Q: What does r²SCAN+rVV10 with HSE06 band edges give for P4/mmm TiAl(001) on R-3 CrCl3(0001) (remark: this method failed a lab check: a barrier's change between two metals on one substrate)?
A: The electron injection barrier is 0.89 eV and the hole injection barrier is 3.03 eV.

Task: estimate the r²SCAN+rVV10 with HSE06 band edges result for Ni(111) deposited on WO3(010) (monoclinic tungsten trioxide type).
Answer: electron injection barrier -0.01 eV

Q: What does r²SCAN+rVV10 with HSE06 band edges give for the α-Ga(001)/trigonal Ge2Sb2Te5(0001) interface (remark: this method failed a lab check: a barrier's change between two metals on one substrate)?
A: The electron injection barrier is -0.10 eV and the hole injection barrier is 0.44 eV.

Q: What does r²SCAN+rVV10 with HSE06 band edges give for NiAl(110) deposited on La-terminated La2SiO5(010) (X1 oxyorthosilicate type)?
A: The electron injection barrier is 2.13 eV.

Q: What does r²SCAN with HSE06 band edges give for the W5Si3/Si(111) contact, with La segregation (remark: this method failed its lab check)?
A: The electron injection barrier is 0.38 eV and the hole injection barrier is 0.74 eV.

Q: What does r²SCAN+rVV10 with HSE06 band edges give for P6/mmm YCu5(0001) on P-4m2 InGaAs2(001) [zincblende (100)] (remark: this method failed a lab check: a barrier's change between two metals on one substrate)?
A: The electron injection barrier is 0.37 eV and the hole injection barrier is 0.19 eV.

Task: estimate the r²SCAN+rVV10 with HSE06 band edges result for monolayer SnO on Ta(110) (remark: this method failed a lab check: a barrier's change between two contacts, against spectra).
Answer: electron injection barrier 1.536 eV and hole injection barrier 2.452 eV

Task: estimate the r²SCAN+rVV10 with HSE06 band edges result for Zn(0001) deposited on GaN(10−10) (wurtzite type).
Answer: electron injection barrier 1.27 eV

Q: What does r²SCAN+rVV10 with HSE06 band edges give for Sb(0001) deposited on CaMoO4(001) (scheelite type)?
A: The electron injection barrier is 0.64 eV.

Task: estimate the r²SCAN with HSE06 band edges result for the CaSi/3C-SiC(100) contact (remark: this method failed its lab check).
Answer: electron injection barrier 0.20 eV and hole injection barrier 2.02 eV

Task: estimate the r²SCAN with HSE06 band edges result for the WRh3/3C-SiC(110) contact (remark: this method failed its lab check).
Answer: electron injection barrier 0.68 eV and hole injection barrier 1.54 eV

Q: What does r²SCAN+rVV10 with HSE06 band edges give for Pm-3m ScPd3(100) on P-3m1 CaMg2Sb2(0001) (remark: this method failed a lab check: a barrier's change between two metals on one substrate)?
A: The electron injection barrier is 0.55 eV and the hole injection barrier is 0.63 eV.